{"compound": "trigonal NiRbSbF6", "space_group": "P3", "method": "DFT-PBEsol", "E_form [eV atom⁻¹]": -2.19}
{"compound": "cubic OsNbP", "space_group": "F-43m", "method": "DFT (r2SCAN)", "E_form [eV atom⁻¹]": -0.53}
{"compound": "TiHfCN", "space_group": "Pmm2", "method": "DFT-PBEsol", "E_form [eV atom⁻¹]": -0.85}
{"compound": "LaRhTe", "space_group": "F-43m", "method": "DFT (r2SCAN)", "E_form [eV atom⁻¹]": -1.28}
{"compound": "Li2B", "space_group": "R-3m", "method": "DFT (r2SCAN)", "E_form [eV atom⁻¹]": -0.12}
{"compound": "triclinic RbCsSb2STe3", "space_group": "P1", "method": "DFT-PBEsol", "E_form [eV atom⁻¹]": -0.53}
{"compound": "tetragonal Ga5ZnLu", "space_group": "P4/mmm", "method": "r2SCAN+SOC", "E_form [eV atom⁻¹]": -0.22}
{"compound": "monoclinic calcium diantimonide", "space_group": "P21/m", "method": "MACE-MPA-0 (machine-learned potential)", "E_form [eV atom⁻¹]": -0.62}
{"compound": "rhombohedral Hg4CdTe5", "space_group": "R3m", "method": "hybrid DFT (HSE06)", "E_form [eV atom⁻¹]": -0.35}
{"compound": "trigonal Zn3MgSe3Te", "space_group": "P3m1", "method": "DFT (LDA)", "remark": "doubtful: it includes the strain energy of another functional's geometry", "E_form [eV atom⁻¹]": -0.69}
{"compound": "orthorhombic NbV2CN2", "space_group": "Imm2", "method": "DFT (LDA)", "remark": "doubtful: it includes the strain energy of another functional's geometry", "E_form [eV atom⁻¹]": -0.98}
{"compound": "tetragonal Ru2Sc3Si", "space_group": "P4/mmm", "method": "DFT (r2SCAN)", "E_form [eV atom⁻¹]": -0.70}